At the DFT-PBEsol level, Te-I(0001) surface (6.0 Å film) (remark: doubtful) shows a mean distance to the nearest neighbour of 3.031 Å and a shortest distance between two atoms of 3.031 Å.
At the DFT-PBE level, a two-dimensional (2D) nanosheet of Sn₄ZrHf₃S₈Se₈ shows a mean distance to the nearest neighbour of 2.602 Å, a height between the outermost atoms of 3.263 Å, a lattice constant a of 13.18 Å, a lattice constant b of 14.92 Å, a mean distance from Hf to its 6 nearest neighbours of 2.639 Å and a mean distance from Zr to its 6 nearest neighbours of 2.656 Å.
According to DFT (r2SCAN), MoHfN₂(11-20) surface (P-6m2) (8.8 Å film) has a mean distance to the nearest neighbour of 2.119 Å, a distance between the film's outermost nuclei of 7.547 Å and a shortest distance between two atoms of 2.017 Å.
At the DFT-PBEsol level, PtMn₃(0001) surface (P6₃/mmc) (8.0 Å film) (remark: doubtful) shows a mean distance to the nearest neighbour of 2.350 Å, a distance between the film's outermost nuclei of 6.022 Å and a shortest distance between two atoms of 2.282 Å.
According to DFT (r2SCAN), AlMgB₄(100) surface (Immm) (6.1 Å film) has a mean distance to the nearest neighbour of 1.894 Å, a distance between the film's outermost nuclei of 5.066 Å and a shortest distance between two atoms of 1.602 Å.
According to rev-vdW-DF2, a sheet of PbSb2Te4 (R-3m) (1 layer) has a mean distance to the nearest neighbour of 3.097 Å, a height between the outermost atoms of 11.28 Å and a lattice constant a of 4.361 Å.
At the DFT-PBEsol level, a two-dimensional (2D) nanosheet of Sn₄Ta₂S₁₀TeSe shows a mean distance to the nearest neighbour of 2.493 Å, a height between the outermost atoms of 3.319 Å, a lattice constant a of 6.435 Å, a lattice constant b of 11.06 Å, a mean distance from Se to its 3 nearest neighbours of 2.690 Å and a mean distance from Te to its 3 nearest neighbours of 2.882 Å.
At the DFT-PBEsol level, Ta₃CN₂(010) surface (Amm2) (4.5 Å film) shows a mean distance to the nearest neighbour of 2.006 Å, a distance between the film's outermost nuclei of 3.541 Å and a shortest distance between two atoms of 1.984 Å.
According to DFT (r2SCAN), the (001) surface of B-Ta2O5 (C2/c) (8.1 Å film) has a mean distance to the nearest neighbour of 1.845 Å, a distance between the film's outermost nuclei of 9.151 Å and a shortest distance between two atoms of 1.737 Å.
According to DFT-PBEsol, WGeSi(010) surface (Cm) (9.2 Å film) has a mean distance to the nearest neighbour of 2.547 Å, a distance between the film's outermost nuclei of 7.322 Å and a shortest distance between two atoms of 2.493 Å.
According to DFT-PBEsol, CSi₂(110) surface (Imma) (7.6 Å film) has a mean distance to the nearest neighbour of 1.785 Å, a distance between the film's outermost nuclei of 7.026 Å and a shortest distance between two atoms of 1.500 Å.
At the DFT-PBE level, the (100) surface of YSc4N5 (C2/m) (4.7 Å film) shows a mean distance to the nearest neighbour of 2.031 Å, a distance between the film's outermost nuclei of 3.264 Å and a shortest distance between two atoms of 1.988 Å.
At the DFT (r2SCAN) level, PdTiSi₂(010) surface (P2₁/m) (7.0 Å film) shows a mean distance to the nearest neighbour of 2.420 Å, a distance between the film's outermost nuclei of 5.683 Å and a shortest distance between two atoms of 2.316 Å.
According to DFT-PBEsol, SnMgO₃(001) surface (C2/m) (18.1 Å film) has a mean distance to the nearest neighbour of 1.965 Å, a distance between the film's outermost nuclei of 16.63 Å and a shortest distance between two atoms of 1.899 Å.
At the DFT-PBEsol level, InGa₂AsSb₂(100) surface (I-4m2) (11.0 Å film) shows a mean distance to the nearest neighbour of 2.809 Å, a distance between the film's outermost nuclei of 9.409 Å and a shortest distance between two atoms of 2.676 Å.
At the DFT-PBE level, NiLiO₂(001) surface (I4₁/amd) (6.3 Å film) shows a mean distance to the nearest neighbour of 1.940 Å, a distance between the film's outermost nuclei of 4.679 Å and a shortest distance between two atoms of 1.887 Å.